| Compound | Theory | Remark | Defect formation energy at the boundary minus that of the same defect in bulk NiSi [eV] |
|---|---|---|---|
| diffusion of the Si self-interstitial along the (111) twin boundary in MnP-type NiSi | r²SCAN | not checked against measurements; the defect's lowest form includes an antisite, and might come apart | -2.01 |